DFT results

Si(100)-(2×1) with the dangling bond of every dimer atom saturated by one Cl, In atom (in C2H6In; bonded to 2 C, and to Cl of the surface) of reacted InMe3 (split into C2H6ClIn (with Cl from the slab, with no bond to the surface) and CH3 (on Si)), coverage 0.85 per nm² by PBEsol ΔSCF on r²SCAN+rVV10 geometries (remark: not checked against measurements; other products may be lower) → BE(In 3d5/2) − BE(In 3d5/2, In bonded to 3 C in gaseous InMe3) -0.19 eV
bare InP (110) substrate, surface In atom (bonded to 3 P, and to C of the adsorbate; 0.1 Å below the adsorbate-free surface's top heavy atom) beside reacted GaMe3 (split into C2H6Ga (on P) and CH3 (on In)), coverage 0.68 per nm² by PBEsol ΔSCF on r²SCAN+rVV10 geometries (remark: its lab check passed, but had no case like this; other products may be lower) → indium 3d5/2 core-electron binding energy shift (ΔCEBE) from the same level in the substrate -0.34 eV
OH-terminated α-quartz SiO2(0001) with 9.7 OH nm⁻² as geminal silanols, In atom (bonded to 3 C, and to O of the surface) of intact adsorbed InMe3, coverage 0.70 per nm² by PBEsol ΔSCF on r²SCAN+rVV10 geometries (remark: not checked against measurements) → BE(In 3d5/2) − BE(In 3d5/2, In bonded to 3 C in gaseous InMe3) -1.07 eV
Mo(110), with half a layer of O in threefold hollows (2×1), In atom (bonded to 3 C, and to O of the surface) of intact adsorbed InMe3, coverage 0.89 per nm² by r²SCAN ΔSCF on r²SCAN+rVV10 geometries (remark: not checked against measurements; at best metastable, as a reacted form is lower) → core-level In 3d5/2 binding-energy shift (relative to In bonded to 3 C in gaseous InMe3, after adding the adsorbate-free surface's work function) -1.82 eV, initial-state part of the In 3d5/2 shift (relative to In bonded to 3 C in gaseous InMe3, after adding the adsorbate-free surface's work function) 0.08 eV, final-state (screening) part of the In 3d5/2 shift (relative to In bonded to 3 C in gaseous InMe3, after adding the adsorbate-free surface's work function) -1.90 eV